compound; symmetry; method; result
Ge2 Hf1 O6; C2/c; HSE06; net moment 0.00 μB/atom
O16 Si1 Ti7; Pc; an optimally tuned hybrid; calculated band gap 4.24 eV